First-principles data

- orthorhombic AlPdY: r²SCAN orbital-resolved DOS at E$_F$ for Y 4d (eV⁻¹ per Y atom) 0.57, orbital-resolved DOS at E$_F$ for Pd 4d (eV⁻¹ per Pd atom) 0.12, orbital-resolved DOS at E$_F$ for Al 3p (eV⁻¹ per Al atom) 0.43